Compound	System	Theory	Remark	Ru–P distance [Å]
gaseous Ru(PH3)⁻	doublet, anion of: (phosphine)ruthenium	ωB97X-D3(BJ)	a ground state's spin is unsure	2.113
gaseous Ru(PH3)	name: (phosphine)ruthenium	ωB97X-D3(BJ)	a species has a lower, rearranged form	2.146